First-principles data

crystal, symmetry, theory, isochoric specific heat at 298 K [J/(g K)]
RbHB2P2O9, P21/c, DFT-r2SCAN, 0.644
monoclinic O4 Sb1 V1, P21/c, DFT-r2SCAN, 0.458
monoclinic Bi2 In1 O6 Y1, P21/c, DFT-r2SCAN, 0.294
cubic Ag1 Ba4 O12 Sb3, Im-3m, DFT-r2SCAN, 0.343